Simulation summary

SevenNet-0 (machine-learned potential) run on Al4BP5 (space group R3m) (remark: without LO-TO splitting) finished: highest-frequency Γ mode without LO–TO splitting = 600 cm^-1
r2SCAN+D3(BJ) run on tin ditelluride (space group R-3m) (remark: without LO-TO splitting) finished: highest-frequency Γ mode without LO–TO splitting = 180 cm^-1
HSE run on La2Sr3O5Te (space group P4/mmm) finished: volume = 22.3 Å³ per atom
r²SCAN run on ZnCd3MgTe5 (space group R3m) finished: conduction-band effective mass = 0.12 m_0
GGA-PBEsol run on Ta2NbGe2Si4 (space group C222) finished: lowest zone-center optical phonon frequency (negative if imaginary) = 103.0 cm^-1, electron-phonon coupling parameter = 0.443, electronic mean free path ℓ at 300 K = 6.131 nm
HISS run on half-Heusler NbCoSb (space group F-43m) finished: calculated bandgap energy = 0.00 eV
MACE-MPA-0 (machine-learned potential) run on ZnHg2CdTe2S2 (space group Cm) finished: polycrystalline transverse sound velocity = 1.527 km/s, Debye temperature derived from elastic moduli = 164.5 K
HSE run on Ni2Te (space group Cmcm), +1.5% biaxial strain in the (010) plane finished: N(E) within ~0.2 eV of E_F = 0.525 states/eV per atom
PBEsol+D3(BJ) run on chalcopyrite silver aluminum sulfide, +1.2% biaxial strain in the (001) plane finished: energy difference ΔE with respect to the unstrained lattice = 1.211 meV atom⁻¹, avg. in-plane stress (+ = tension) = 0.715 GPa
RPA@r2SCAN run on Co2SiGe2 (space group P-3m1) finished: formation energy from the elements = -0.08 eV per atom
r²SCAN run on Sr5Sb2OTe (space group P4/mmm) (remark: without LO-TO splitting) finished: highest-frequency Γ mode without LO–TO splitting = 318 cm^-1
r²SCAN run on CdMg2Se2Te (space group Cmc21), -1% uniaxial strain along [100] finished: lowest zone-center optical phonon frequency (negative if imaginary) = 41.27 cm^-1, mean electronic dielectric constant ε_∞ = 5.159, n_∞ (orientational average) = 2.271
HSE12 run on RhTa (space group P4/mmm) finished: volume = 15.5 Å³ per atom
LDA run on NbCo4Al (space group F-43m), +0.75% uniaxial strain along [001] finished: volume = 11.5 Å³ per atom
MS-PBEl run on GaRuSr2 (space group R3m), -1.5% biaxial strain in the (0001) plane finished: N(E) within ~0.2 eV of E_F = 0.775 states/eV per atom, Fermi-surface average of v_F = 3.899 10⁵ m/s, energy difference ΔE with respect to the unstrained lattice = 5.124 meV atom⁻¹, avg. in-plane stress (+ = tension) = -1.670 GPa
GGA-PBEsol run on RuMoV2 (space group P4/mmm) finished: elastic modulus C13 = 162.3 GPa, elastic modulus C33 = 470.2 GPa, elastic modulus C44 = 97.95 GPa, ν (Hill average) = 0.304, v_L (polycrystal) = 6.782 km/s, polycrystalline transverse sound velocity = 3.602 km/s
M06 run on AuKH2 (space group Immm) finished: calculated min. direct gap = 2.863 eV
HSE run on ZnHgTi2O6 (space group R3), -1.2% uniaxial strain along [0001] finished: calculated min. direct gap = 4.117 eV
GGA-PBEsol run on MoKCs2BrF5 (space group I4mm), +3% biaxial strain in the (001) plane finished: calculated bandgap energy = 1.60 eV
SOGGA11 run on Ga3In2As4Sb (space group Imm2) finished: formation energy from the elements = -0.14 eV per atom
r²SCAN run on RhVGe (space group F-43m) finished: conduction-band effective mass = 0.38 m_0
PET-OMat-S+D3(BJ) (machine-learned potential) run on Sc4SeS3Cl4 (space group Fmm2) finished: formation energy from the elements = -2.16 eV per atom
rMS-RPBEl run on NiZnNbMg (space group F-43m) finished: formation energy from the elements = -0.04 eV per atom
r²SCAN run on Y2Co2In (space group Immm) finished: ρ_calc = 6.612 g/cm^3, average nearest-neighbor distance = 2.616 Å, a-axis length = 4.267 Å, b-axis lattice constant = 5.712 Å, c = 8.459 Å, average Co-site bond length (10 nearest neighbors) = 2.918 Å